Task: estimate the r²SCAN+rVV10 result for acetylacetone (enol) adsorbed on α-quartz SiO2(10-10) with 7.6 vicinal silanols per nm² (molecularly adsorbed at 0.76 per nm²).
Answer: closest H···O hydrogen-bonding contact, surface O-H as donor 1.61 Å, largest Δd(O-H) on adsorption -0.033 Å and largest Δd(C-O) on adsorption 0.011 Å